Computed values

r2SCAN, against HSE06's band edges run on Sn2MgO5 (Cmcm, orthorhombic), Sb_Sn defect finished: donor level below the CBM = 0.28 eV, depth ΔE of the deepest defect level from the closer of Ec and Ev = 0.28 eV
r2SCAN+rVV10, against HSE06's band edges run on AsS2 (P21, monoclinic), Ru_As defect finished: donor level below the CBM = 1.62 eV, EA − EV = 1.30 eV, depth ΔE of the deepest defect level from the closer of Ec and Ev = 0.76 eV
r2SCAN, against HSE06's band edges run on Zr3O3N2 (Cmcm, orthorhombic), P_i defect finished: donor level below the CBM = 1.70 eV, EA − EV = 2.38 eV, depth ΔE of the deepest defect level from the closer of Ec and Ev = 1.87 eV
a hydrogen-like model (on r2SCAN's band mass) run on hexagonal cadmium(II) selenide, Ag_i defect (remark: a hydrogen-like estimate) finished: donor level below the CBM = 0.02 eV, depth ΔE of the deepest defect level from the closer of Ec and Ev = 0.02 eV
r2SCAN, against HSE06's band edges run on Al4C2SeS (I-4, tetragonal), Mn_Al defect finished: donor level below the CBM = 1.35 eV, EA − EV = 1.66 eV, depth ΔE of the deepest defect level from the closer of Ec and Ev = 0.94 eV, defect emission peak energy = 0.95 eV, classical carrier capture barrier ΔEb = 0.56 eV
r2SCAN, against HSE06's band edges run on TiZr2O6 (P42/mnm, tetragonal), Sn_Zr defect finished: donor level below the CBM = 3.73 eV, EA − EV = 3.57 eV, depth ΔE of the deepest defect level from the closer of Ec and Ev = 0.63 eV
r2SCAN, against HSE06's band edges run on Ti2SnO6 (P-31m), Co on Sn's site finished: donor level below the CBM = 2.56 eV, EA − EV = 1.06 eV, depth ΔE of the deepest defect level from the closer of Ec and Ev = 1.68 eV
r2SCAN+rVV10, against HSE06's band edges run on Cd4Te3Se (Pmm2, orthorhombic), Sn_Te defect finished: donor level below the CBM = 1.00 eV, EA − EV = 0.93 eV, depth ΔE of the deepest defect level from the closer of Ec and Ev = 0.46 eV
a hydrogen-like model (on r2SCAN+rVV10's band mass) run on Sn2Cd2Sb3As (C2, monoclinic), Ge_i defect (remark: a hydrogen-like estimate) finished: donor level below the CBM = 0.00 eV, depth ΔE of the deepest defect level from the closer of Ec and Ev = 0.01 eV
r2SCAN, against HSE06's band edges run on In4GeS4 (Pa-3, cubic), Zn_Ge defect finished: donor level below the CBM = 1.44 eV
r2SCAN, against HSE06's band edges run on indium monophosphide, Cr_In defect finished: donor level below the CBM = 0.91 eV, EA − EV = 1.07 eV, depth ΔE of the deepest defect level from the closer of Ec and Ev = 0.44 eV
a hydrogen-like model (on r2SCAN+rVV10's band mass) run on In3Hg2Ag3Te8 (P-4, tetragonal), I_i defect (remark: a hydrogen-like estimate) finished: donor level below the CBM = 0.01 eV, depth ΔE of the deepest defect level from the closer of Ec and Ev = 0.01 eV